Calculated properties

DFT-r2SCAN predicts that TaP (space group I41md) (+0.8% uniaxial strain along [110]) has a mean lateral strain ε_lat of -0.207 %.
DFT-r2SCAN predicts that TiTa7 (space group P4/mmm, No. 123) (uniaxially strained by -1% along [001]) has a mean lateral strain ε_lat of 0.384 %.
DFT-HSE06 gives MgPbSnTe3 (space group P3m1) (-3% uniaxial strain along [0001]) a mean lateral strain ε_lat of 1.005 %.
r2SCAN+D3(BJ) gives C14H14N4O6 (space group P-1, No. 2) (uniaxially strained by +3% along [100]) a mean lateral strain ε_lat of -0.813 %.